DFT results

orthorhombic MgSr₂AsP (Cmc2₁) by DFT-r2SCAN -> refractive indices for light polarised (along a) 2.682, refractive indices for light polarised (along b) 2.639, refractive indices for light polarised (along c) 2.703
Nb6Zn7 (R-3m) by DFT-r2SCAN -> highest phonon frequency 298 cm-1, mean phonon frequency 174 cm-1, Debye temperature of the mean phonon frequency 334 K, widest phonon gap 0 cm-1, zero point energy 32.3 meV/atom, isochoric specific heat at 298 K 0.300 J/(g K)
La2Cu2O5 (C2/m) by DFT-r2SCAN -> net moment 0.0 μB per atom
rhombohedral OsCa₃LiO₆ (R3̄c) by r²SCAN and HSE06 -> highest polar longitudinal frequency 734 cm-1
SnNb2O6 (R3m) by DFT-r2SCAN (remark: without LO-TO splitting) -> top optical phonon 935 cm⁻¹
Cu[B(OH)4]Cl (P4/n) by DFT-r2SCAN -> rms displacement at 298 K (Cu, c) 0.140 Å, rms displacement at 298 K (Cu, perpendicular to c) 0.078 Å, rms displacement at 298 K (H, c) 0.188 Å, rms displacement at 298 K (H, perpendicular to c) 0.157 Å, rms displacement at 298 K (B, c) 0.123 Å, rms displacement at 298 K (B, perpendicular to c) 0.079 Å
rhombohedral silver chromium diselenide (R3m) by DFT-r2SCAN -> vibrational free energy (50 K) 26 meV/atom, vibrational free energy (100 K) 19 meV/atom, vibrational free energy (200 K) -6 meV/atom, vibrational free energy (298 K) -43 meV/atom, vibrational free energy (600 K) -198 meV/atom, vibrational free energy (1000 K) -463 meV/atom
Nd3CoGaS7 (P63) by DFT-r2SCAN (remark: 4f levels left out) -> calculated least direct gap 0.80 eV